DFT results

Calculations on I-42d ZnSiAs2(101) on I-42d CuGaSe2(101), fit 2 with r2SCAN+rVV10 with dielectric-dependent hybrid r2SCAN band edges (remark: this method missed its lab check) yield a valence band offset (ZnSiAs2 relative to CuGaSe2) of 0.46 eV and a conduction band offset (ZnSiAs2 relative to CuGaSe2) of 0.91 eV. Calculations on CdSnP2(100)/ZnSe(100), lattice match 2 with r2SCAN+rVV10 with dielectric-dependent hybrid r2SCAN band edges (remark: not checked against measurements) yield a valence band offset (CdSnP2 relative to ZnSe) of 0.35 eV and a conduction band offset (CdSnP2 relative to ZnSe) of -1.11 eV.